Within r2SCAN, fluorite-type PtGa2 in Fm-3m is found to have a shear modulus of 24 GPa and a Young's modulus (Y) of 69 GPa.
Within r2SCAN, TaNi7P2 in I4/mmm is found to have a shear modulus of 68 GPa and a Young's modulus (Y) of 183 GPa.
CaFe₂P₂ in I4/mmm, No. 139 was studied in r2SCAN, where its shear modulus equals 40 GPa and its Young's modulus (Y) equals 99 GPa.
Mg₉Ni₄Sc₁₁ in Cmmm, No. 65 was studied in r2SCAN+rVV10, where its shear modulus equals 26 GPa and its Young's modulus (Y) equals 68 GPa.
Ba₃Nd₄O₉ in Cc, No. 9 was studied in r2SCAN, where its shear modulus equals 43 GPa and its Young's modulus (Y) equals 112 GPa.
Within r2SCAN, GeIrO₄ in Cmmm, No. 65 is found to have a shear modulus of 116 GPa and a Young's modulus (Y) of 303 GPa.
Within r2SCAN, Al₁₃Rh₄ in C2/m, No. 12 is found to have a shear modulus of 66 GPa and a Young's modulus (Y) of 170 GPa.
Cu₇O₃₂TiV₈ in P1, No. 1 was studied in r2SCAN+U+rVV10, where its shear modulus equals 43 GPa and its Young's modulus (Y) equals 113 GPa.
Within r2SCAN, GdMgCu4 in F-43m is found to have a shear modulus of 48 GPa and a Young's modulus (Y) of 124 GPa.
Pt₅TaTi₂ in Ibam, No. 72 was studied in r2SCAN, where its shear modulus equals 82 GPa and its Young's modulus (Y) equals 218 GPa.
VW₃ in Fm3̄m, No. 225 was studied in PBEsol, where its shear modulus equals 129 GPa and its Young's modulus (Y) equals 339 GPa.
MgV2O5 in Cmcm was studied in r2SCAN+U+rVV10, where its shear modulus equals 40 GPa and its Young's modulus (Y) equals 108 GPa.
Hf3CS3 in P21/m was studied in r2SCAN, where its shear modulus equals 74 GPa and its Young's modulus (Y) equals 178 GPa.
Within r2SCAN, Ge₂Ni₃Y in P6/mmm, No. 191 is found to have a shear modulus of 71 GPa and a Young's modulus (Y) of 183 GPa.
MnSb₂Ti₅ in I4/mcm, No. 140 was studied in r2SCAN, where its shear modulus equals 64 GPa and its Young's modulus (Y) equals 160 GPa.
FePdSb₆ in C2/m, No. 12 was studied in r2SCAN+rVV10, where its shear modulus equals 57 GPa and its Young's modulus (Y) equals 142 GPa.